formula  space group  system  method  calculated band gap [eV]
rhombohedral ordered Mg$_{0.4}$Zn$_{0.6}$S$_{0.2}$Te$_{0.8}$  R3m  -  PBEsol  1.16
monoclinic Cs2 F4 O2 W1  C2/m  (010) surface plane, 6.1 Å slab  HSE06  4.45
monoclinic Cs2 H1 Pb1 Sb1  P2$_{1}$/m  (010) surface plane, 7.0 Å slab  r2SCAN  1.05
rhombohedral ordered Cd$_{0.25}$Zn$_{0.75}$Te  R3m  (11-20) surface plane, 8.7 Å slab  HISS  2.84
SrNiH6  R-3m  (11-20) surface, 7.0 Å film  r2SCAN  2.24
Ba2Rh  P42/mnm  (100) surface, 10.7 Å film  r2SCAN  0.00
trigonal Bi2 Ni1 Pt1  P-3m1  (10-10) surface plane, 11.1 Å slab  PBEsol  0.00
cubic As1 Fe3  Pm-3m  (111) surface plane, 4.1 Å slab  HSE06  0.00
orthorhombic Ba2 F6 Pb1  Immm  (001) surface plane, 19.2 Å slab  HSE06  5.64
tetragonal Ga1 Mn1 Ni1 Pd1  I-4m2  (100) surface plane, 9.5 Å slab  HISS  0.00
rhombohedral Ge3 Nb5 Ti1  R3  -  HSE06  0.00
orthorhombic ordered AlAs$_{0.8}$Sb$_{0.2}$  Imm2  -  DD-RSH-CAM  1.56
tetragonal Cl1 Ni1 O3 Sr2  P4/nmm  (100) surface plane, 9.5 Å slab  HSE06  0.00
monoclinic Be1 Hg4 Mg1 S6  Cm  -  LDA  0.66
orthorhombic In1 Mg1 Ni1  Pnma  (010) surface plane, 10.7 Å slab  HSE06  0.00
monoclinic F6 Sr1 Zn2  C2/m  (010) surface plane, 6.0 Å slab  HSE06  6.72